Within LAK on r2SCAN geometries, an O atom (bonded to 4 Zn; 3.34 Å from the defect) at an O vacancy (charge +2; the missing O was bonded to 3 In and 1 Zn; nearest metals Zn at 2.1 Å, In at 2.4 Å, In at 2.5 Å, In at 3.0 Å and Zn at 3.7 Å) in amorphous In-Zn oxide (In:Zn = 2:1) (remark: such values missed their lab check; a learned potential made the glass; includes a lasting rearrangement of the glass) is found to have a ¹⁷O quadrupole coupling C_Q (eQV_zz/h) of 1.74 MHz.
The magnesium-hydrogen pair (Mg_Al–H_i) in aluminum nitride (spin-polarized, total moment 1 μB at charge state +1 and 0 μB at charge state 0) was studied in DD-r2SCAN (remark: such values missed their lab check), where its accepting-mode phonon energy ħΩ for charge state +1, along the +1/0 configuration coordinate equals 52 meV, its Franck–Condon energy E_FC in final charge state 0, from the ground-state geometry of initial charge state +1 equals 0.94 eV, its Huang–Rhys factor S for relaxation in charge state 0 from the geometry of charge state +1 equals 13, its accepting-mode phonon energy ħΩ for charge state 0, along the +1/0 configuration coordinate equals 64 meV and its photoluminescence linewidth at 0 K for recombination of a conduction-band electron with the defect in charge state +1 equals 0.62 eV.
Within ωB97M-V/SMD//B3LYP-D4, the first transition state in the aqueous cleavage of the In-N bond of In(OH)2(H2O)-NH2 (a cluster model of InN) by HCl (3 further explicit waters, etchant at 1 mol/L, its parts already together, a path on which the metal first binds the new group; at this point: In-Cl forms) is found to have a Wiberg bond order between the central In and the leaving N of 0.32 and a Wiberg bond index (WBI) for the incipient In–Cl bond of 0.30.
Within RPBE//r2SCAN+rVV10, the removal of one surface atom as GaBr3(g) on GaAs(110) slab, initially bare, with Br surface coverage of 11.8 atoms per square nanometre (cell area 1.35 nm²) (remark: not checked against measurements; a rebuilt layer, which a real surface needn't reach; an upper bound) is found to have a minimum removal energy over the sites sampled, any ligands coming from the surface of -0.25 eV.
Within RPBE//r2SCAN+rVV10, the reaction HF(g) → HF(surface, split or whole) on 4H-SiC(000-1), with one H on each top C atom, after adsorbing 3.1 HF per nm² (0.98 nm² cell) (remark: r2SCAN+rVV10 missed its lab check on metals; a rebuilt layer, which a real surface needn't reach; on the hexagonally stacked one of this polytype's two terraces) is found to have a coverage-averaged reaction energy, 0 → this coverage of -0.86 eV and an interval-averaged reaction energy (coverage from 2.0/nm² to the current coverage) of -1.54 eV.
Within rev-vdW-DF2, N(CH3)2 adsorbed on Si-terminated NbSi2(10-12) precovered with 13.7 Si per nm² (1.53 nm² cell) (remark: the surface itself rearranges; the layer rearranges into a higher form than its reference, and a lower one may exist; the layer has a lower arrangement that the search missed) is found to have a net Bader charge of the adsorbate of -0.72 e, a Δφ on adsorption of -0.29 eV and a harmonic ν_max of the adsorbate of 2997 cm-1.
Mg at the (11-23)[1-100] symmetric tilt grain boundary of hcp Ru (A = 0.83 nm² per solute) was studied in DFT (r2SCAN) (remark: this method missed its lab check), where its solute binding energy at the most stable site relative to a substitutional site in bulk Ru, negative if bound equals -1.29 eV.
The etch step (*Si)2SiBr2 + HBr(g) → (*Si)SiBr3 + *SiH (HBr breaking the Si-Si back bond; once the site has reacted with 1 Br2) on Si(100) 2×1 with both atoms of every dimer bearing one Br (cell area 1.18 nm²) was studied in r2SCAN+rVV10 (remark: not checked against measurements; includes the strain of a crowded layer; one ligand starts as a bridge to another atom; other bonds change too), where its reaction energy ΔE_r from the isolated reactants to the product equals 0.39 eV and its minimum ΔE_rxn over the sites sampled (separated reactants → product) equals -0.40 eV.
the reaction HCl* → Cl* + H* on Ru/Si-terminated CsCl-type RuSi(110) precovered with 6.2 P per nm² (A = 0.97 nm²) was studied in rev-vdW-DF2 (remark: this method missed its lab check on clean surfaces' barriers; the surface itself rearranges), where its reverse barrier referenced to the products adsorbed separately equals 0.76 eV.
Within HSE06 on r2SCAN geometries, an In atom (bonded to 6 O; 2.85 Å from the defect) at interstitial H (charge +1; as a hydroxyl; nearest metals Ga at 2.4 Å, In at 2.5 Å, In at 2.8 Å, In at 2.9 Å and In at 3.0 Å) in non-crystalline In–Ga–Zn oxide with [In]:[Ga]:[Zn] = 3:2:1 (remark: such values missed their lab check, which had only other elements; a learned potential made the glass) is found to have a ¹¹⁵In C_Q of 205 MHz.
Within r2SCAN+rVV10, a 5-atom Fe cluster on monolayer 1T-HfS2 (lowest form found, unreacted with the surface) (remark: this method missed its lab check; rests on an intact structure that is metastable against reacting with the surface; the flat form isn't level) is found to have a binding energy relative to separate adsorbed clusters of 3 and 2 atoms (positive if bound) of 0.37 eV.
SiH3CH3 adsorbed on Si-terminated MnP-type RhSi(011) (axes b < a < c) precovered with 4.4 CH2CHCH2 per nm² (A = 1.58 nm²) was studied in rev-vdW-DF2, where its d(C–H) in the adsorbate equals 1.10 Å, its d(C–Si) in the adsorbate equals 1.88 Å and its length of the longest Si-H bond within the adsorbed species equals 1.50 Å.
Within RPBE-D3(0) on r2SCAN+rVV10 geometries, atomic argon (one atom) on freestanding 1L 1H-WSe2 with one vacancy in the top Se sublayer (remark: r2SCAN+rVV10 missed its lab check on the few such cases measured) is found to have an adsorption energy E_ads (upper-face physisorbed state, negative if bound) of -0.108 eV.
A surface Zn atom (bonded to 2 O and 2 F, and to O of the adsorbate; 2.6 Å below the adsorbate-free surface's top heavy atom) beside reacted acetylacetone (enol) (split into C5H7O2 (on Zn) and H (on O)) on fluorinated wurtzite-phase ZnO(10-10) carrying 11.9 F/nm² (coverage 0.75 × 10¹⁴ cm⁻²) was studied in r2SCAN+rVV10 (remark: the surface is metastable, as it has a lower form; other products may be lower), where its shortest Zn–O bond length equals 1.96 Å, its longest Zn–O bond length equals 2.02 Å, its shortest Zn–F bond length equals 1.98 Å, its longest Zn–F bond length equals 2.00 Å and its r(Zn_surf–O_ads) equals 2.13 Å.
Within DD-PBE0 on HSE06 geometries, Ca on Ga's site next to Cl on O's site in beta-Ga2O3 [C2/m] (charge +1, spin 1/2, on the O site with 3 Ga at a mean 1.91 Å and the Ga site with 6 O at a mean 2.00 Å, about C1 symmetry, nucleus: Ga with 4 O at 1.83 to 1.87 Å, 4.32 Å from the atom with the most spin) is found to have a nuclear quadrupole coupling constant (NQCC) of gallium-69 of 15.6 MHz and an atomic spin population (Voronoi partitioning) of 0.001 electrons.
Within TASK, a Ga vacancy near the interface of Al2SiO5 on GaN(0001) (0.8 Å into the GaN from interface 1, the Ga face, (0001), of GaN against Al2SiO5, at a site bonded to 3 N + 1 O) (remark: one site in one model; a metastable level in HSE06; the defect moves or rebonds away from this site; includes a wider rearrangement of the stack; not converged with the cell's size; the same calculation in HSE06 missed its lab check) is found to have a thermodynamic charge-state transition energy (+3/+2) from the valence band top of GaN of 0.93 eV and a thermodynamic charge-state transition energy (+2/+1) from the valence band top of GaN of 1.10 eV.